Simulation summary

Ga4AlN2P3 (R3m) by PBEsol (remark: doubtful: it relaxed to a cell whose proportions differ from the given one's by over 8%) → average DOS within approximately ±0.4 eV of the Fermi level 0.070 states/eV per atom
MgScIr4Ga2 (#123) by r2SCAN+SOC → average DOS within approximately ±0.4 eV of the Fermi level 0.200 states/eV per atom
TiW2Mo4Al (R-3m), neutral Ti vacancy, 32-atom cell by PBEsol → average DOS within approximately ±0.4 eV of the Fermi level 0.860 states/eV per atom
Ta2Mo3CrC6 (P3m1), Si substituting for C (site 1 of 6), 1 in 24 by PBEsol → average DOS within approximately ±0.4 eV of the Fermi level 0.461 states/eV per atom
HfFe5B2 (Immm), Cl substituting for B, 12.5% Cl by r²SCAN → average DOS within approximately ±0.4 eV of the Fermi level 0.451 states/eV per atom, spin polarization ratio near the Fermi energy -8.90 %, net spin magnetisation per cell 45.54 μ_B, max. atomic spin moment ms 2.622 μ_B
Ti4NbMo3C4 (#160), neutral carbon-site vacancy (VC) (next to 2 Mo, 1 Nb and 3 Ti), supercell of 24 atoms by HSE06 → average DOS within approximately ±0.4 eV of the Fermi level 0.528 states/eV per atom
β-wolfram, substitutional zinc atom (ZnW) (12-fold site), substituted fraction x = 1/32 by HSE06 → average DOS within approximately ±0.4 eV of the Fermi level 0.327 states/eV per atom
Ta6W2SeSTe14 (#6) by LDA (remark: doubtful: the cells may differ in a second way, such as a distortion that only some of them made, so their differences needn't come from the stated change) → average DOS within approximately ±0.4 eV of the Fermi level 0.586 states/eV per atom
RhIn2S4 (#74), nitrogen at the sulfur position (NS) (next to 3 In and 1 Rh), substituted fraction x = 1/16 by r²SCAN → average DOS within approximately ±0.4 eV of the Fermi level 0.236 states/eV per atom
Ti2VSi3 (#38) by HSE06 → average DOS within approximately ±0.4 eV of the Fermi level 0.397 states/eV per atom
Sc4Rh2PdZn (#166), titanium at the scandium position (TiSc) (next to 1 Pd, 4 Rh and 3 Zn), substituted fraction x = 1/16 by r²SCAN → average DOS within approximately ±0.4 eV of the Fermi level 0.587 states/eV per atom
ordered ScP0.5As0.5 (#194), neutral phosphorus-site vacancy (VP), supercell of 32 atoms by r²SCAN → average DOS within approximately ±0.4 eV of the Fermi level 0.260 states/eV per atom
AuCu (R-3m) by HSE06 → average DOS within approximately ±0.4 eV of the Fermi level 0.256 states/eV per atom
La2RhIn8 (P4/mmm), Ag substituting for In (site 2 of 3), 6.25% Ag by HSEsol (remark: doubtful: the average over energy may be far from the value at the Fermi level itself, and can even change the other way) → average DOS within approximately ±0.4 eV of the Fermi level 0.336 states/eV per atom
Ag5Sn (#155), lead at the tin position (PbSn), with 12.5% lead by MVS → average DOS within approximately ±0.4 eV of the Fermi level 0.261 states/eV per atom
CaTi2O4 (#63), chromium at the calcium position (CrCa), substituted fraction x = 1/6 by PBEsol → average DOS within approximately ±0.4 eV of the Fermi level 0.405 states/eV per atom, spin polarization ratio near the Fermi energy -0.42 %, net spin magnetisation per cell 2.001 μ_B, max. atomic spin moment ms 2.018 μ_B